At the transition-state theory on rev-vdW-DF2//r²SCAN+rVV10 (no better than guessing on published processes) level, the initial uptake of RuO4 after the inhibitor butylamine (100 Pa; a full layer wherever it stays) on TiN(100) (bare) vs. a-Si3N4 (NH2: 4.3 nm⁻², NH: 4.3 nm⁻²) (partial pressure of the precursor: 10 Pa) (remark: this method missed its lab check on sticking probabilities; first steps on ideal surfaces, not a film's selectivity; one patch of a glass that a learned potential made; the limits are for a further step that takes 1 s or no time; the slab has a lower form; this approach missed its lab check on selectivity; uptake on Si3N4 may be too low; uptake on TiN(100) is rough) shows a lower limit of the base-10 logarithm of the rate of uptake on TiN(100) relative to that on Si3N4 at 350 °C of 7.8 and an upper limit of the base-10 logarithm of the uptake rate on TiN(100) relative to Si3N4 at 350 °C of 10.1.